| Compound | Case | Functional | Remark | Change in the mean binding-energy difference O 1s less Ga 2p (relative to crystalline β-Ga2O3) [eV] | Change in the mean binding-energy difference O 1s less Zn 2p (relative to crystalline ZnO) [eV] |
|---|---|---|---|---|---|
| a-GaZnO (Ga:Zn = 1:1) | defect-free, melt-quenched sample 4 | LAK ΔSCF on r2SCAN geometries | such values missed their lab check; a learned potential made the glass | -0.09 | -0.14 |